crystal	system	theory	remark	E_ea relative to the bulk conduction-band edge (mean of both sides) [eV]
free-standing fluorite (Fm-3m) CeO₂(110) slab with 8 cation layers	after adsorption of 2 NH₃ per 42 Å² on each of the two surfaces	r2SCAN+rVV10	not checked against measurements; sensitive to the arrangement of H; the k-mesh can miss a band edge	2.27
free-standing α-PbO₂-type (Pbcn) TiO₂(100) slab with 6 cation layers	planes indexed using lattice constants 4.5, 5.5, 4.9 Å, after adsorption of 1 H₂O on each face of the 27 Å² cell	one-shot HSE06 on r2SCAN+rVV10 orbitals and geometries	not checked against measurements; sensitive to the arrangement of H; one-shot gaps come out too wide in this compound; the k-mesh can miss a band edge	3.50
a free-standing (100) film of 8 cation layers cut from tetragonal (P42/nmc) HfO2	indexed on a 3.6 × 3.6 × 5.2 Å cell, with 1 × (O replaced by 2 F) on each face per 37 Å² cell	one-shot HSE06 on r2SCAN+rVV10 orbitals and geometries	not checked against measurements; it may have no barrier to the lower form; only metastable; the k-mesh can miss a band edge	2.75
free-standing rutile (P42/mnm) GeO₂(100) slab with 6 cation layers	2×2 slab model with a 51 Å² cross section, 5 H₂O added to each of its two faces	one-shot HSE06 on r2SCAN+rVV10 orbitals and geometries	not checked against measurements; some molecules are loosely bound and turn easily; sensitive to the arrangement of H; the k-mesh can miss a band edge	3.77